Computed values

[PET-MAD-S 1.6 (machine-learned potential)] MgGeTe2 [P4/mmm]: bulk modulus B_0 = 47 GPa
[hybrid DFT (HSE06)] CaGa2GeO6 [R-3]: atomic volume = 12 Å³/atom
[DFT (r2SCAN)] Pb4CdS2Te3 [Cm]: shortest Te–neighbor distance in the first coordination shell = 2.888 Å, longest Te–neighbour distance in the first coordination sphere = 3.781 Å
[DFT (r2SCAN)] SrRhAg2F8 [I-4m2], at 6 GPa: magnetic moment = 0.1 Bohr magnetons per atom
[DFT (r2SCAN)] BaIr2In5 [Immm]: atomic volume = 24 Å³/atom
[TM] K2LaReN4 [I-4] (remark: doubtful: it includes the strain energy of another functional's geometry): E_f = -0.5 eV/atom
[DFT (LDA)] Pd3TeSSe4 [P3m1] (remark: doubtful: it includes the strain energy of another functional's geometry): E_f = -0.3 eV/atom
[DFT (r2SCAN)] Rh2AgCu3 [P4/mmm]: polycrystalline transverse sound velocity = 2.210 km/s, Debye temperature from elastic constants = 312.7 K
[DFT (r2SCAN)] La2MnAlO6 [P4/mmm]: magnetic moment = 0.4 Bohr magnetons per atom
[B1WC] VS2H [R3m], +3% uniaxial strain along [1-100], other dimensions held: computed band gap = 1.8 eV
[hybrid DFT (HSE06)] Ca2La2Pd2CuAg [Cm]: electronic density of states near the Fermi level (within about 0.2 eV) = 0.564 states/eV per atom
[DFT (LDA)] MnAl [Pm-3m], +1.5% uniaxial strain along [111]: atomic volume = 12 Å³/atom
[optB88-vdW] Ba2NiAs2 [I4/mmm] (remark: doubtful: it includes the strain energy of another functional's geometry): E_f = -0.7 eV/atom
[DFT (r2SCAN)] HgMg3S3Te [R3m], on the lattice of HgCd3S3Te: avg. NN distance r_NN = 2.577 Å, mean bond length between the Mg site and its 4 nearest neighbours = 2.591 Å
[PET-OMat-S (machine-learned potential)] Ni3Ag2IrCu9 [Cm]: E_f = 0.2 eV/atom
[HSE06+D3(BJ)] C14H10N4Se4 [P-1] (remark: doubtful: it includes the strain energy of another functional's geometry): E_f = 0.2 eV/atom